First-principles data

| compound | space group | method | remark | mixing enthalpy with respect to Imm2 GaAl₄P₂As₃ and Imm2 GaAl₄P₂Sb₃ [meV atom⁻¹] |
|---|---|---|---|---|
| Ga2Al8P4SbAs5 | C2 | B3LYP | doubtful: it includes the strain energy of another functional's geometry | 11.01 |
| Ga₂Al₈P₄Sb₅As | #5 | hybrid DFT (HSE06) | - | 10.71 |